PBEsol on HSE06 geometries run on wurtzite aluminium nitride, substitutional calcium on the aluminum site paired with substitutional zinc on the aluminum site, charge 0, spin 1, about C1 symmetry, nucleus: N with 2 Al at 1.86 Å, 1 Zn at 2.04 Å and 1 Ca at 2.20 Å, 3.8 Å from the atom with the most spin finished: isotropic part of the nitrogen-14 hyperfine tensor = 7.69 MHz, ¹⁴N anisotropic hyperfine constant b (A∥ = a + 2b) = 11.4 MHz, ¹⁴N nuclear quadrupole coupling constant = 3.58 MHz, Voronoi spin population of the atom = 0.558 electrons